First-principles data

At the r2SCAN+U+rVV10 level, WV$_{7}$Cu$_{8}$O$_{32}$ [P1] shows a shear modulus of 43 GPa and a Young's modulus of elasticity of 113 GPa.